- monoclinic Mg2Ir3Zn6 (No. 12), neutral iridium-site vacancy (V_Ir) (next to 1 Ir, 3 Mg and 8 Zn), 33 atoms per supercell, pure elements as reference: DFT (LDA) (remark: doubtful: it includes the strain energy of another functional's geometry) defect formation enthalpy ΔH_f 1.2 eV
- monoclinic MgZn3SeTe3 (No. 8), neutral tellurium antisite on the selenium site (Te_Se), 32 atoms per supercell, pure elements as reference: SevenNet-l3i5 (machine-learned potential) defect formation enthalpy ΔH_f 0.5 eV
- hexagonal SrHOI (No. 186), neutral interstitial oxygen (O_i), 32 atoms per supercell, pure elements as reference: DFT (r2SCAN) defect formation enthalpy ΔH_f 0.4 eV
- rhombohedral V2Ti2MoC5 (No. 160), neutral carbon-site vacancy (v_C) (site 2 of 5), 40 atoms per supercell, pure elements as reference: DFT-PBEsol defect formation enthalpy ΔH_f 0.0 eV
- orthorhombic InGaNAs (No. 25), neutral interstitial gallium (Ga_i), 32 atoms per supercell, pure elements as reference: DFT (r2SCAN) defect formation enthalpy ΔH_f 1.1 eV
- trigonal Ti4CuAl5 (No. 156), neutral aluminum-site vacancy (V_Al) (site 4 of 5), 40 atoms per supercell, pure elements as reference: DFT (r2SCAN) defect formation enthalpy ΔH_f 2.3 eV
- Zr2MnPt9 (P4/mmm), neutral Pt vacancy (site 3 of 4), 24-atom cell, from the pure elements: MACE-MPA-0 (machine-learned potential) defect formation enthalpy ΔH_f 2.2 eV
- rhombohedral Y3Ag3SnSe8 (No. 166), neutral yttrium-site vacancy (V_Y), 30 atoms per supercell, pure elements as reference: r²SCAN+SOC (remark: doubtful: it includes the strain energy of another functional's geometry) defect formation enthalpy ΔH_f 7.0 eV
- tetragonal Pd2AuSn (No. 123), neutral gold antisite on the palladium site (Au_Pd), 32 atoms per supercell, pure elements as reference: MACE-MPA-0 (machine-learned potential) defect formation enthalpy ΔH_f 0.8 eV
- tetragonal La8Ge5Bi (No. 82), neutral lanthanum-site vacancy (V_La) (10-fold site), 28 atoms per supercell, pure elements as reference: DFT (LDA) (remark: doubtful: it includes the strain energy of another functional's geometry) defect formation enthalpy ΔH_f 2.9 eV
- rhombohedral CsLaIn2Br6 (No. 146), neutral indium-site vacancy (V_In) (site 1 of 2), 30 atoms per supercell, pure elements as reference: DFT-PBEsol defect formation enthalpy ΔH_f 1.0 eV
- rhombohedral Na4AgI5 (No. 166), neutral iodine-site vacancy (V_I) (site 1 of 3), 30 atoms per supercell, pure elements as reference: TM (remark: doubtful: it includes the strain energy of another functional's geometry) defect formation enthalpy ΔH_f 3.8 eV
- tetragonal NbPd6Cu (No. 123), neutral palladium antisite on the copper site (Pd_Cu), 32 atoms per supercell, pure elements as reference: N12 (remark: doubtful: it includes the strain energy of another functional's geometry) defect formation enthalpy ΔH_f 0.2 eV
- orthorhombic MgPd3O6 (No. 65), neutral oxygen-site vacancy (V_O) (3-fold site), 40 atoms per supercell, pure elements as reference: DFT (r2SCAN) defect formation enthalpy ΔH_f 2.0 eV
- InAl2N3 (Cc), neutral N vacancy (site 1 of 3), 36-atom cell, from the pure elements: hybrid DFT (HSE06) (remark: doubtful: it includes the strain energy of another functional's geometry) defect formation enthalpy ΔH_f 3.8 eV
- monoclinic Ta3RuSe8 (No. 8), neutral ruthenium antisite on the selenium site (Ru_Se) (site 1 of 4), 24 atoms per supercell, pure elements as reference: PET-OMAD-S (machine-learned potential) (remark: doubtful: it includes the strain energy of another functional's geometry) defect formation enthalpy ΔH_f 3.9 eV
- tetragonal Ca2Ir4ZnP3 (No. 115), neutral phosphorus-site vacancy (V_P) (5-fold site), 30 atoms per supercell, pure elements as reference: hybrid DFT (HSE06) (remark: doubtful: it includes the strain energy of another functional's geometry) defect formation enthalpy ΔH_f 2.8 eV
- hexagonal MnWN2 (No. 194), neutral manganese-site vacancy (V_Mn), 32 atoms per supercell, pure elements as reference: DFT (r2SCAN) (remark: doubtful) defect formation enthalpy ΔH_f 0.1 eV
- tetragonal Sr2CaZn3Sn4 (No. 115), neutral zinc antisite on the tin site (Zn_Sn) (site 2 of 3), 30 atoms per supercell, pure elements as reference: r²SCAN+rVV10 (remark: doubtful: it includes the strain energy of another functional's geometry) defect formation enthalpy ΔH_f 0.4 eV
- trigonal BaSrPd2Zn2 (No. 164), neutral palladium-site vacancy (V_Pd), 24 atoms per supercell, pure elements as reference: PET-OMat-S (machine-learned potential) defect formation enthalpy ΔH_f 1.3 eV
- MgCd2Zn4O7 (Cm), neutral O vacancy (site 5 of 7), 42-atom cell, from the pure elements: MACE-MPA-0 (machine-learned potential) defect formation enthalpy ΔH_f 3.9 eV
- Sr2Pt3PdAl4 (P-4m2), neutral Al vacancy (site 1 of 3), 30-atom cell, from the pure elements: MACE-MPA-0 (machine-learned potential) defect formation enthalpy ΔH_f 1.9 eV
- TaNi14Ga (P4/mmm), neutral Ni vacancy (site 3 of 5), 32-atom cell, from the pure elements: DFT (r2SCAN) defect formation enthalpy ΔH_f 1.8 eV
- rhombohedral RbZn2BO3Br2 (No. 155), neutral boron-site vacancy (V_B), 36 atoms per supercell, pure elements as reference: DFT (r2SCAN) defect formation enthalpy ΔH_f 11.1 eV